Calculated properties

Pentakis(dimethylamido)tantalum adsorbed on a full inhibitor layer of (dimethylamino)trimethylsilane (bound by SiMe3(NMe2) + H* → SiC3H9* + C2H7N; 0.7 per nm²) on methyl-terminated amorphous SiO2 with residual OH (2.8 Si-CH3 and 1.4 OH per nm²), a model of SiOCH (1.45 nm² cell) was studied in transition-state theory on ωB97M-V//r2SCAN+rVV10 (remark: not checked against measurements; one patch of a glass that a learned potential made; the slab may have a lower form; with estimated vibrations), where its log10 k_des (k_des in s⁻¹) for desorption of the intact molecule at 150 °C equals 9.9, its log10 k_des (k_des in s⁻¹) for desorption of the intact molecule at 250 °C equals 11.8 and its log10 k_des (k_des in s⁻¹) for desorption of the intact molecule at 350 °C equals 13.0.